At the PBEsol+SOC level, Pt3Ni2Ag (P4/mmm) shows a DOS near EF (about ±0.2 eV) of 1.302 states/eV per atom, a highest spin magnetic moment among all atomic sites of 0.589 Bohr magnetons and a magnitude of the largest atomic orbital magnetic moment of 0.072 Bohr magnetons.
At the GFN1-xTB (tight binding) level, wurtzite AlP (6 GPa) shows an average volume per atom of 20 Å³/atom.
According to DFT-HSE06, TlPbRbBr₆ (P312) (-0.75% (11-20) biaxial strain) has a computed lowest direct bandgap of 2.480 eV.
At the B3LYP level, Al₂GaB₂N₅ (Cm) ([001], [010] shear strain component = +5.4%) shows a computed lowest direct bandgap of 4.960 eV.
According to DFT-PBEsol, RhLa₂Ge (Amm2) (remark: doubtful) has an electron-phonon interaction constant lambda of 2.040 and an electron MFP at room temperature of 0.879 nm.
At the HSE06+D3 level, TeAsCl (P6₃mc) shows an average volume per atom of 27 Å³/atom.
At the MACE-MPA-0 (machine-learned potential) level, kesterite-type SnNiCu₂S₄ shows an average volume per atom of 19 Å³/atom.
Experiment gives CdSiAs2 (chalcopyrite, I-42d) a band gap of 1.55 eV. According to DFT-HSE06, CdSiAs2 (P-4m2) (remark: doubtful) has a computed lowest direct bandgap of 0.295 eV.
According to DFT-PBEsol, K3AuO (Pm-3m) has a computed lowest direct bandgap of 0.539 eV.
According to DFT-r2SCAN, PdCoSi₄ (R-3m) has a phonon-limited basal-plane resistivity at room temperature of 10.77 micro-ohm cm, a phonon-induced electrical resistivity in the c direction at room temperature of 17.23 micro-ohm cm, an electron-phonon interaction constant lambda of 0.277 and an electron MFP at room temperature of 15.66 nm.
At the HSE03 level, SnCuAuMg (F-43m) (cell parameters taken from MgNiCuSn) shows a computed band-gap energy of 0.0 eV.
At the PBE0 level, GaLiMg₂S₄ (I-42m) shows a computed lowest direct bandgap of 5.068 eV.
At the PET-OMAD-S+D3(BJ) (machine-learned potential) level, AlGaMgSe₂STe (P1) shows an average volume per atom of 25 Å³/atom.
At the SevenNet-0 (machine-learned potential) level, Rb3BAs2 (C2/c) (+5.4% shear strain between [001] and [010]) (remark: doubtful: it relaxed to a cell whose proportions differ from the given one's by over 8%) shows a strain energy of 1.735 meV per atom and a shear stress τ of 0.280 GPa.
According to WC, FeV₃Ti₂ (R-3m) has a DOS near EF (about ±0.4 eV) of 1.073 states/eV per atom.
At the SCAN0 level, SnTlScBr₆ (P312) (-0.75% uniaxial strain parallel to [1-100]) shows a computed lowest direct bandgap of 4.581 eV.
In the lab, unstrained CrCl3 (hexagonal) shows an ordered moment of 2.7 μB (for Cr, neutron diffraction). At the DFT-r2SCAN level, CrCl3 (R-3c) (on the lattice of MoCl3) shows a highest spin magnetic moment among all atomic sites of 2.835 Bohr magnetons.
At the PBEsol+DMFT level, ZnNi₂Au (I-4m2) shows a computed band-gap energy of 0.0 eV.
At the r2SCAN+D3(BJ) level, C₃S₂ (Cmce) (2 GPa) shows a softest optical mode frequency at q = 0 (negative if unstable) of 41.04 cm^-1.
At the DFT-PBEsol level, ordered Li₂SnSe₁.₅S₀.₅Te (P1) shows a softest optical mode frequency at q = 0 (negative if unstable) of 31.35 cm^-1, an orientationally averaged electronic relative permittivity εr,∞ of 6.435 and a static refractive index n(0) averaged over directions of 2.537.
According to DFT-r2SCAN, TiNiCo5 (P4/mmm) (remark: doubtful) has a net magnetic moment μ of 1.2 μB/atom.
According to DFT-r2SCAN, Th₃N₄ (R-3m) has a computed lowest direct bandgap of 2.217 eV.
At the DFT-PBEsol level, InB₃N₃As (R3m) shows a formation energy from the elements of -0.1 eV per atom.
According to DFT-r2SCAN, ZrIrBi (F-43m) has a softest optical mode frequency at q = 0 (negative if unstable) of 147.3 cm^-1, an orientation-averaged phonon thermal conductivity at room temperature of 12.89 W/(m·K) and an isotopically pure lattice thermal conductivity κ_pure at room temperature, averaged over x, y and z of 13.04 W/(m·K).
At the HISS+SOC level, Li₃Te (Pm-3m) shows a computed band-gap energy of 0.0 eV.
According to DFT-r2SCAN, Al₂ZnTi (I4/mmm) has a DOS near EF (about ±0.2 eV) of 0.753 states/eV per atom, an average vF of 4.149 10⁵ m/s, a free-carrier plasma energy averaged over all directions of 5.030 eV, a Drude ħω_p (ab-plane component) of 5.075 eV, a c-axis Drude plasma frequency of 4.938 eV and an orientation-averaged ρλ product of 9.466 10⁻¹⁶ Ω m².
According to rVV10, Cr₃N₂ (R-3m) has a formation energy from the elements of -0.5 eV per atom.
At the MACE-MPA-0 (machine-learned potential) level, ZnMg₂SSeTe (C2) shows a bulk modulus B of 47 GPa.
At the SG4 level, BaIr3B2 (P6/mmm) shows a DOS near EF (about ±0.2 eV) of 0.200 states/eV per atom.
At the DFT-PBEsol level, Co₂TaTiSi₂ (Amm2) shows a softest optical mode frequency at q = 0 (negative if unstable) of 100.5 cm^-1.
At the r2SCAN+rVV10 level, PtSrSb (P6₃/mmc) shows a formation energy from the elements of -1.1 eV per atom.
According to DFT-PBEsol, GaIn₅N₆ (P2/m) has a Debye temperature from elastic constants of 473.0 K.